At the rVV10 level, TiSn3SSe7 (P3m1) (+0.75% biaxial strain in the (0001) plane) shows an energy difference ΔE with respect to the unstrained lattice of 0.981 meV atom⁻¹ and an average in-plane normal stress (+ tensile, − compressive) of 0.797 GPa.

According to DFT-r2SCAN, H-type lanthanum disilicate (P-1) (+1.5% uniaxial strain along [010], other dimensions held) has an energy difference ΔE with respect to the unstrained lattice of 1.573 meV atom⁻¹ and a uniaxial tensile stress (negative in compression) of 2.490 GPa.

According to PET-MAD-S 1.6 (machine-learned potential), orthorhombic lanthanum cuprate (-1.5% uniaxial strain along [010]) has an energy difference ΔE with respect to the unstrained lattice of 1.609 meV atom⁻¹ and a uniaxial tensile stress (negative in compression) of -2.450 GPa.

At the MACE-MPA-0 (machine-learned potential) level, Sr3AsClBr2 (P4/mmm) (+0.5% biaxial strain in the (001) plane) shows an energy difference ΔE with respect to the unstrained lattice of 0.448 meV atom⁻¹ and an average in-plane normal stress (+ tensile, − compressive) of 0.408 GPa.